First-principles data

Compound; Symmetry; Theory; Result
CaPbF6; No. 225; r2SCAN with spin–orbit coupling; "valence-band spin splitting Δv 0.00 meV; valence-band linear Rashba/Dresselhaus spin-splitting coefficient 0.00 eV Å; SOC-induced conduction-band spin splitting 0.00 meV; SOC-induced spin-splitting parameter α (conduction band) 0.00 eV Å"
LiBaGaAs2; No. 12; r2SCAN; "density of states effective mass for electrons 1.1 m_0; effective conduction band density of states (300 K) 3e+19 per cm³; ΔE to next CB 0.20 eV; hole effective mass mp* 0.34 m_0; mh* (DOS) 0.80 m_0; valence band effective density of states Nv at 300 K 1.8e+19 per cm³"
MgTi2Ni2; No. 127; r2SCAN; "absolute value of the nuclear quadrupole coupling constant of titanium 17.3 MHz; Ti NQR frequency ν_NQR (highest line) 3.55 MHz; Vzz at the Ni nucleus 3.29 ×10²¹ V/m²; asymmetry parameter of the electric field gradient at Ni 0.51; absolute value of the nuclear quadrupole coupling constant of nickel 12.9 MHz; Ni NQR frequency ν_NQR (highest line) 6.71 MHz"
Sr3Fe2O5; No. 65; r2SCAN+U shifted to the HSE06 gap; "computed energy difference ΔE (absorption onset minus band gap) 0.20 eV; E_onset (direct absorption, α = 10/μm) 3.56 eV; optical absorption coefficient for vertical transitions at a wavelength of 589 nm 0.00 per μm; theoretical maximum power conversion efficiency of a 0.5 μm thick solar cell from direct absorption 12.9 %"
Ni15AlSn4; P4/mmm; r2SCAN; total spin magnetization with SOC 1.48 μB per formula unit
KPaV2O8; No. 164; r2SCAN; enthalpy of formation -2.92 eV atom⁻¹
Ca2RuIr3Ge4; P-4m2; r2SCAN; density of states at the Fermi level with spin-orbit coupling 0.43 per eV per atom
chalcopyrite MgSnAs2; -; r2SCAN+rVV10; "hole effective mass in the ab plane 0.55 m_0; c-axis hole mass mh,c 0.42 m_0"